the reaction Co(CH3CH(CH2)CH3)(tmeda)Cl* → Co(tmeda)Cl* + CH3CH(CH2)CH3* on Al/Co-terminated CoAl(110), tmeda: tetramethylethylenediamine / harmonic transition-state theory on r2SCAN+rVV10//rev-vdW-DF2 (remark: the same calculation in rev-vdW-DF2 missed its lab check on barriers; the energy of spin polarization is rev-vdW-DF2's; may be too high, as its change with spin is borrowed; the barrier may be far too high, as the path may not begin at the reactant's lowest pose; the slab's lower magnetic state isn't used) / log10 of the reverse rate constant in s⁻¹ at 300 °C, per site at unit coverages: -0.8
monoclinic HfO₂, point defect Liᵢ, charge 0, spin 1/2, about C1 symmetry, nucleus: Hf with 7 O at 2.07 to 2.25 Å, 3.22 Å from the atom with the most spin / PBEsol on HSE06 geometries (remark: this charge is never the stable one) / net spin within the atom's Voronoi cell: 0.138 electrons
clean molybdenum (110) surface, reaction MoO2Br2 → MoBr* + O* + O* + Br* (in which further bonds part too), cell footprint 1.12 nm², gas pressure set to 10 Pa / transition-state theory on optB88-vdW//r2SCAN+rVV10 (remark: r2SCAN+rVV10 missed its lab check on sticking probabilities; an upper limit; no saddle was found; other bonds change too; the adsorbed molecule has a nearly broken bond) / log10 of net reaction events per site per second at 150 °C, disregarding competing reactions: 4.2 / log10 of net reaction events per site per second at 250 °C, disregarding competing reactions: 4.1 / log10 of net reaction events per site per second at 350 °C, disregarding competing reactions: 4.1 / log10 of net reaction events per site per second at 450 °C, disregarding competing reactions: 4.1
a-SiO₂ with 4.1 Si-CH₃ groups/nm², etch step (*O)2Si(CH3)2 + HF(g) + NH3(g) → (*O)SiF(CH3)2 + *OH + NH3(g) (HF breaking the Si-O back bond, with NH3 as the proton's relay), attack on the 1.64 Å bond of the Si with pre-reaction bonds to O (1.64, 1.65 Å) and C (1.84, 1.85 Å), in a cell of 1.45 nm² / HSE06-D3(BJ)//r2SCAN+rVV10 (remark: may include the release of crowding strain; one patch of a glass that a learned potential made; one site of one small amorphous model) / theoretical band gap Eg of the thin slab after reaction (surface states included, any gas-phase product removed): 7.27 eV / position of the slab's highest occupied electronic level after the step and loss of any gaseous product (vacuum level set to zero): -8.16 eV / E_LUMO of the reacted slab (E_vac = 0, any gas product removed): -0.88 eV
Si(100)-(2×1):H with H–Si–Si–H dimers, surface Si atom (bonded to H and 2 Si, and to Cl of the adsorbate; level with the adsorbate-free surface's top heavy atom) beside reacted InCl3 (inserted into a surface Si-Si bond), coverage 0.85 × 10¹⁴ cm⁻² / r2SCAN ΔSCF on r2SCAN+rVV10 geometries (remark: its lab check passed, but had no case like this; other products may be lower) / Si 2p3/2 core-level binding energy (CLBE, from the surface's pre-adsorption vacuum level, aligned to one measured peak): 105.16 eV / ΔEB(Si 2p3/2) relative to the substrate line: 1.32 eV / Si 2p3/2 initial-state shift vs. the substrate line: 0.90 eV / relaxation contribution to the Si 2p3/2 chemical shift with respect to the substrate peak: 0.42 eV
NH₂NH* → NH₂* + NH* on Rh(211) / RPBE//rev-vdW-DF2 (remark: not checked against measurements) / ΔE_rxn (species adsorbed separately): -1.56 eV
amorphous Si2N2O with 1.7 NH2, 3.4 OH and 3.4 NH per nm², reaction N-H* + Si2H6 → N-SiH3* + SiH4, 1.18 nm² cell / optB88-vdW//r2SCAN+rVV10 (remark: not checked against measurements; its edge-sharing tetrahedra may be unusually reactive; one patch of a glass that a learned potential made; the slab has a lower form) / energy change of reaction from isolated reactants to adsorbed products: -0.85 eV / reaction energy between isolated reactants and isolated products: -0.54 eV / reaction energy for desorption of the gaseous product: 0.31 eV
zinc-blende SiGe, point defect Hᵢ, an ordered alloy, charge -1, C3v symmetry, local vibrational mode: the 3rd highest of 3, mostly of atoms other than the defect's H, 2-fold degenerate / r²SCAN / harmonic frequency ω: 428 cm⁻¹ / harmonic frequency calculated in the 64-atom host supercell with one k-point: 425 cm⁻¹
bare Co(0001), ordered monolayer of the alkyne C10H18 (R-C≡CH → RCC* + ½ H2, R = octyl), 3.81 molecules per nm², 1 per cell / rev-vdW-DF2 (remark: this kind of calculation missed its lab check; such changes were mostly too negative) / work function shift relative to the uncoated surface: -1.24 eV
Si₄O₅N₂ glass, reaction Si-O + NH3 → Si-NH2 + H-O of one molecule with one Si-O bond, one representative site, d(Si–O) = 1.61 Å, ∠Si–O–Si = 149°, attacked Si bound to 3 O + 1 N, leaving O to 2 Si / transition-state theory on r2SCAN+rVV10 (remark: not checked against measurements; a learned potential made the glass; no tunnelling or back reaction) / log₁₀ A (pre-exponential factor A in s⁻¹, with zero-point correction, 25 °C): 14.0 / log10 of the rate constant in s⁻¹ from the pre-reaction complex at 400 °C: -4.9 / log10 of the reaction rate per bond in s⁻¹ at 400 °C, in equilibrium with the gas at 1 bar: -15.6 / log₁₀ A (pre-exponential factor A in s⁻¹, with zero-point correction, 400 °C): 13.3 / log10 of the rate constant in s⁻¹ from the pre-reaction complex at 900 °C: 2.7 / log10 of the reaction rate per bond in s⁻¹ at 900 °C, in equilibrium with the gas at 1 bar: -6.7
bare Ru(0001), reaction Ru(tmm)(CO)3 → Ru(tmm)(CO)2* + CO* (Ru(tmm)(CO)3 = tricarbonyl(trimethylenemethane)ruthenium) at a full inhibitor layer of aniline (bound by aniline → C6H6N* + ½ H2; 1.9 per nm²), 1.57 nm² cell / r2SCAN+rVV10 / shorter reacting Ru-C distance at the transition state: 2.56 Å / longer reacting Ru-C distance at the transition state: 2.75 Å / reacting Ru···Ru separation at the saddle point: 3.00 Å
alpha-Al₂O₃ (R-3c), point defect Cᵢ, charge 0, atom: O with 1 C at 1.31 Å and 2 Al at 1.78 to 2.20 Å, 1.3 Å from the defect / HSE06 ΔSCF on r2SCAN geometries (remark: such values missed their lab check) / O 1s core-level shift (CLS) referenced to the ideal bulk crystal: 0.73 eV
gas-phase dissociative electron attachment e⁻ + SiH2(OEt) → SiH2⁻ + OEt / B2GP-PLYP-D3(BJ)//ωB97X-D3(BJ) (remark: not checked against measurements; a structure keeps a stray imaginary mode) / Eth (thermochemical, 0 K): 2.78 eV
amorphous Si₃N₄ with surface densities of 4.3 NH₂ and 4.3 NH per nm², reaction C4H11N* → C4H8 + H2N* + H* at a full inhibitor layer of butylamine (bound by BuNH2 → C4H11N*; 1.7 per nm²), A = 1.16 nm² per cell / transition-state theory on HSE06-D3(BJ)//r2SCAN+rVV10 (remark: r2SCAN+rVV10 missed its lab check on layers' densities and losses; its edge-sharing tetrahedra may be unusually reactive; one patch of a glass that a learned potential made; other bonds change too; the initial surface has a lower form; the slab has a lower form) / Arrhenius activation energy Ea,f of the forward step, T = 250 °C: 1.20 eV / base-10 logarithm of the forward rate constant in s⁻¹ at 250 °C: 1.3
an extra Ru atom in amorphous La2O3, charge 0, mean over cells' lowest sites / r2SCAN+rVV10 on r2SCAN geometries (remark: not checked against measurements; a learned potential made the glass; the glass settled further in some cells) / dissolution energy relative to bulk Ru: 2.04 eV / solution energy relative to a free Ru atom: -4.63 eV
elementary step Al(CH₃)₂* + TiI₄* → Al(CH₃)₂I* + TiI₃* on Al-terminated Al₃Ti(110) / optB88-vdW//rev-vdW-DF2 (remark: this method puts whole depositions too far uphill; an adsorbate has partly split) / ΔE_rxn (species adsorbed separately): -0.01 eV